DFT results

Zn2AsPO7(010) surface (space group Cm, #8), Zn-terminated, with O beneath by r²SCAN → γ_surf 1.0 J/m^2
Hf2S3 (space group Cc), (33-1) surface, ending in Hf0.5S (out of Hf2S3) over Hf1.75S2.5 (out of Hf2S3) and Hf2S3 and, on the other side, ending in Hf0.25S0.5 (out of Hf2S3) over Hf1.5S2 (out of Hf2S3) and Hf2S3 by r²SCAN → average surface energy 1.08 J/m^2, average tensile surface stress (τ_11 + τ_22)/2 0.3 N/m
GaAl3P4 (space group P-43m, #215), interstitial H by r²SCAN with HSE06 band edges → E(+1/-1) - E_VBM 1.33 eV, E_CBM - E(+1/-1) 0.98 eV
Ba0.486Ca0.514F2 (space group Fm-3m, #225), random-alloy phase by r²SCAN → cell volume per atom 16 Å^3/atom